r²SCAN run on AlO(NO3) in P6_1, (11-20) surface (remark: may be polar) finished: surface energy σ = 0.67 J m-2
r²SCAN run on Ni4AlAs3(10-11) surface in P-6m2, no spin finished: surface energy σ = 1.07 J m-2